DFT results

The Vac_Rh (q = 0) defect in intermetallic RhPtGa4 (space group #123) (48-atom cell, from the pure elements) was studied in MACE-MPA-0 (machine-learned potential), where its formation energy equals 1.57 eV.
Within DFT-PBEsol, CrZrCN (space group R3m) (remark: not the ground state) is found to have a longitudinal acoustic velocity (polycrystalline average) of 8.127 km/s, a transverse sound velocity v_t of the polycrystalline aggregate of 4.851 km/s and a θ_D from the mean sound velocity of 732.6 K.